Computed values

r²SCAN gives Co substituting for Fe in LiNbFeSn [F-43m] (1 in 8) (remark: doubtful) a net μ_spin per cell of 0.121 Bohr magnetons and a largest single-site spin moment (m_max) of 1.538 Bohr magnetons.
SevenNet-0 (machine-learned potential) gives the (001) surface of ScBiO3 [P21/c] (11.3 Å film) a surface energy σ of 0.38 J m⁻².
PBEsol predicts that intermetallic WPt₂Ni₂ [#12] has a V/N of 13.2 A^3/atom.
r²SCAN predicts that a neutral Os vacancy in ThOsSi₃ (thorium osmium silicide) [#107] (25-atom cell, from the pure elements) has a defect formation energy of 3.12 eV.